DFT results

| Crystal | Method | Remark | Result |
|---|---|---|---|
| Pb(001) on AlN(10−10) | r2SCAN+rVV10 | this method failed its lab check | W_sep 0.92 J/m2; adhesion energy Wad (capped at twice the metal's surface energy) 0.92 J/m2; angle of contact 13 ° |
| P-4m2 AlInAs2(100) [zincblende (110)] on Fm-3m Rb2SnCl6(110) | r2SCAN+rVV10 | - | W_sep 0.73 J/m2; minimum atom–atom distance between film and substrate 2.19 Å; interface dipole barrier 0.95 eV |
| film of tetragonal Co2B(110) on CuAu-I-type MnPt(110) | r2SCAN+rVV10 | - | W_sep 3.88 J/m2; minimum atom–atom distance between film and substrate 2.46 Å; CPD 0.26 eV |
| P63/mmc Zr(10-11) on C2/c Y2SiO5(11-1) | r2SCAN+rVV10 | this method failed a lab check: work of separation | W_sep 1.64 J/m2 |